{"formula": "TiAl7", "sg": "Fm-3m, #225", "case": "neutral Al-on-Ti antisite defect, 32-atom host supercell", "xc": "r2SCAN", "mean radial displacement of the defect's first coordination shell (positive outward) [Å]": 0.014, "maximum displacement of a host atom from its unrelaxed position [Å]": 0.018}
{"formula": "MgBeZn2O4", "sg": "I-42m, #121", "case": "neutral Be-on-Mg antisite defect, 40-atom host supercell", "xc": "r2SCAN", "mean radial displacement of the defect's first coordination shell (positive outward) [Å]": -0.239, "maximum displacement of a host atom from its unrelaxed position [Å]": 0.239}
{"formula": "Se2S", "sg": "P21", "case": "neutral Se vacancy (site 2 of 2), 48-atom cell", "xc": "r2SCAN+D3(BJ)", "mean radial displacement of the defect's first coordination shell (positive outward) [Å]": -0.542, "maximum displacement of a host atom from its unrelaxed position [Å]": 0.656}
{"formula": "RbCuCl3", "sg": "C2/c, #15", "case": "neutral Cl vacancy (site 2 of 3), 40-atom host supercell", "xc": "PBEsol", "remark": "doubtful: a label or description may not fit the structure that was computed", "mean radial displacement of the defect's first coordination shell (positive outward) [Å]": 0.588}
{"formula": "KAg2VO4", "sg": "I-42m, #121", "case": "neutral vanadium-on-Ag antisite defect, 32-atom host supercell", "xc": "r2SCAN", "mean radial displacement of the defect's first coordination shell (positive outward) [Å]": -0.410, "maximum displacement of a host atom from its unrelaxed position [Å]": 0.426}
{"formula": "CoAgAl2", "sg": "Fm-3m, #225", "case": "neutral Ag vacancy, 32-atom host supercell", "xc": "r2SCAN", "mean radial displacement of the defect's first coordination shell (positive outward) [Å]": -0.222, "maximum displacement of a host atom from its unrelaxed position [Å]": 0.222}
{"formula": "Sn7Ge5Si4", "sg": "P1, #1", "case": "neutral Si vacancy (next to 1 Si and 3 Sn), 32-atom host supercell", "xc": "PBEsol", "mean radial displacement of the defect's first coordination shell (positive outward) [Å]": -0.404, "maximum displacement of a host atom from its unrelaxed position [Å]": 1.099}
{"formula": "SnPtSSe3", "sg": "P3m1, #156", "case": "neutral Sn vacancy, 24-atom host supercell", "xc": "r2SCAN+D3(BJ)", "mean radial displacement of the defect's first coordination shell (positive outward) [Å]": -0.006, "maximum displacement of a host atom from its unrelaxed position [Å]": 0.160}
{"formula": "Hf4ZrS6Se4", "sg": "P3m1, #156", "case": "neutral Se vacancy (site 4 of 4), 45-atom host supercell", "xc": "r2SCAN+D3(BJ)", "mean radial displacement of the defect's first coordination shell (positive outward) [Å]": 0.333, "maximum displacement of a host atom from its unrelaxed position [Å]": 0.355}
{"formula": "Pb2Ti4O9F2", "sg": "C2/m, #12", "case": "neutral Pb vacancy, 34-atom host supercell", "xc": "r2SCAN", "mean radial displacement of the defect's first coordination shell (positive outward) [Å]": 0.221, "maximum displacement of a host atom from its unrelaxed position [Å]": 0.612}
{"formula": "Cd2Hg2ZnS5", "sg": "Cm, #8", "case": "neutral Cd vacancy (site 1 of 2), 50-atom host supercell", "xc": "r2SCAN", "mean radial displacement of the defect's first coordination shell (positive outward) [Å]": -0.175, "maximum displacement of a host atom from its unrelaxed position [Å]": 0.217}
{"formula": "FrRuF6", "sg": "R-3m, #166", "case": "neutral F vacancy, 24-atom host supercell", "xc": "HSE06", "mean radial displacement of the defect's first coordination shell (positive outward) [Å]": 0.045, "maximum displacement of a host atom from its unrelaxed position [Å]": 0.318}